At the r2SCAN+rVV10 with HSE06 band edges level, monolayer BiOBr stacked on monolayer WSi2N4 (remark: this method failed a lab check: barrier for holes) shows a VBM of WSi2N4 relative to BiOBr of 2.28 eV.

According to r2SCAN+rVV10 with HSE06 band edges, MoSSe on PbBi2Te4 (remark: this method failed a lab check: barrier for holes) has a VBM of PbBi2Te4 relative to MoSSe of -0.00124 eV.

According to r2SCAN+rVV10 with HSE06 band edges, SnS on InSe (remark: this method failed a lab check: barrier for holes) has a VBM of InSe relative to SnS of -1.32 eV.

At the r2SCAN+rVV10 with HSE06 band edges level, monolayer MoxW1−xS2 (x = 0.5) stacked on monolayer PtSe2 (remark: this method failed a lab check: barrier for holes) shows a VBM of PtSe2 relative to Mo0.5W0.5S2 of 0.168 eV.